At the PBEsol level, the (010) facet of FeB-type YPt (Pnma, no. 62) (slab thickness = 9.0 Å) shows a N(E) within ~0.2 eV of E<sub>F</sub> of 0.598 states/eV per atom.
At the LDA level, a sheet of HfTe2 (P-3m1) (3 layers) shows a N(E) within ~0.2 eV of E<sub>F</sub> of 0.289 states/eV per atom.